Simulation summary

* Mn2Zr2O7 in No. 46: PBE+U highest spin moment of any atom 4.640 μB
* MnSbS3 in No. 148, biaxially strained by -2.4% in the (0001) plane: r²SCAN+rVV10 highest spin moment of any atom 2.902 μB